Simulation summary

At the SCAN level, Sc2Pt2BiSb (space group P-4m2) (remark: doubtful: it includes the strain energy of another functional's geometry) shows a mixing energy relative to ScPtSb and ScPtBi in the F-43m structure of 0.814 meV atom⁻¹.